crystal & system & method & remark & result \\
\hline
C2H4 adsorbed on fluorinated monoclinic HfO2(-111), with 18.3 F per nm² & coverage 0.76 per nm², intact & r²SCAN+rVV10 & not checked against measurements; the surface is metastable, as it has a lower form & E_slab+ads − E_slab − E_ads,free -0.48 eV \\
V_O defect in amorphous In-Ga-Zn oxide, In/Ga/Zn = 1/1/2 & 162-atom cell, configuration 6, Fermi energy at the conduction band edge, ½O2 reference & r2SCAN & a learned potential made the glass; not checked against measurements & E_f at the most stable site (q = +2) 2.36 eV; E_f at the most stable site (q = 0) 2.90 eV \\
wurtzite CoO(0001) with 5.7 bridging OH per nm² (a model of cobalt's native oxide) & HfCl4 adsorbed on a full inhibitor layer of butanethiol (bound by BuSH + OH* → C4H9S* + H2O; 5.7 per nm²), 1.40 nm² cell, gas at 10 Pa & transition-state theory on HSE06-D3(BJ)//r²SCAN+rVV10 & not checked against measurements; with estimated vibrations & base-10 logarithm of the equilibrium fractional coverage of the intact adsorbate at 250 °C, without reactions -9.9 \\
Heusler LiAg2In & no grain boundaries, completely diffuse surface scattering, orientation average & r²SCAN + a Boltzmann size-effect model & not checked against measurements; its bulk resistivity comes from a calculation that missed its lab check & ρ_film (5 nm, 295 K) 16.1 uOhm cm; ρ_film (10 nm, 295 K) 11.9 uOhm cm; ρ_film (20 nm, 295 K) 9.56 uOhm cm; ρ_film (50 nm, 295 K) 8.17 uOhm cm \\